Compound	Space group	Method	E_form [eV/atom]
V2CdCaO7	C2, monoclinic	PBEsol	-2.41